We ran r2SCAN meta-GGA on C$_2$Si$_2$TaV$_3$ (P3m1, #156) (on the lattice of TaV3Ga2C2) and found that its resistivity from phonons at 300 K (in the basal plane) is 27.43 μΩ cm, its resistivity from phonons at 300 K (along c) is 104.3 μΩ cm, its electron-phonon coupling constant λ is 0.613 and its electrons' mean free path at 300 K is 3.429 nm.
When In4Bi (P-3m1) (+1.6% uniaxial strain along [1-100]) is calculated with MACE-MPA-0 (machine-learned potential), the energy relative to the unstrained cell is 0.250 meV/atom and the uniaxial stress, positive in tension is 0.177 GPa.
When CuW$_3$ (Immm, #71) is calculated with MS-PBEl (remark: doubtful: it includes the strain energy of another functional's geometry), the formation energy is 0.35 eV per atom.
When ScGe (Cmcm) (+0.8% biaxial strain in the (001) plane) is calculated with r2SCAN meta-GGA, the longest distance from Sc to its first shell of neighbours is 3.061 Å and the strain normal to the (001) plane is -0.448 %.